Computed values

Cd2 Hg3 S2 Se2 Te1 [Pm, no. 6], P = 1.5 GPa by HSE → calculated band gap 0.30 eV
FeI3 [R-3] by HSE → calculated band gap 1.48 eV
potassium niobium oxide [Pm-3m, no. 221], +1% strain along [001], no Poisson relaxation by HISS → calculated band gap 3.49 eV
C3H5AuFN [P21/m, no. 11] by HSE06+D3(BJ) → calculated band gap 4.61 eV
C5 Nb1 Si3 Ta1 [P3m1, no. 156], uniaxial strain ε = +2% along [1-100] by BEEF-vdW → calculated band gap 0.00 eV
NbNiSi3 [Cmmm], +0.8% uniaxial strain along [001] by HSE → calculated band gap 0.00 eV
C1 F5 N1 S2 [P-1, no. 2] by HSE06+D3 → calculated band gap 4.77 eV
Au5 Zn3 [P4/mmm, no. 123] by LDA → calculated band gap 0.00 eV
Al3 Co1 Ni2 Ru2 [R3m, no. 160], +3% strain along [1-100], no Poisson relaxation by HSE → calculated band gap 0.00 eV
Pb4MgS2Se3 [R-3m] by r2SCAN+SOC → calculated band gap 0.25 eV
Cl3 F3 Ge1 Si1 [C2/m, no. 12] by LDA → calculated band gap 4.70 eV
As4Te3 [R-3m], +0.8% biaxial strain in the (0001) plane by HSE → calculated band gap 0.00 eV
Ag2CdSnSTe3 [Cc] by HISS → calculated band gap 1.00 eV
Al1 Ge1 Te3 [P-31m, no. 162], with the lattice vectors of InGeTe3 by evGW0@r2SCAN → calculated band gap 1.53 eV
S8 Ta1 Ti1 V1 W1 [P2/m, no. 10] by PBEsol+DMFT → calculated band gap 0.00 eV
Cu3 N1 O4 [P-3m1, no. 164] by HSE06+D3(BJ) → calculated band gap 1.39 eV